compound & symmetry & method & remark & energy of mixing ΔE$_{mix}$ (reference states: HfCoPt$_2$ and HfFePt$_2$, both in space group P4/mmm) [meV atom⁻¹] \\
\hline
monoclinic Pt$_6$CoFe$_2$Hf$_3$ & #12 & HISS & doubtful & 2.933 \\